Computed values

Q: What does DFT (r2SCAN) give for Hf3Ti (space group Imm2)?
A: The interband ε2 (3 eV) is 17 and the interband ε2 (5 eV) is 8.3.

Task: estimate the DFT (r2SCAN) result for V4CoIr4 (space group I4/mmm).
Answer: interband ε2 (3 eV) 34 and interband ε2 (5 eV) 8.6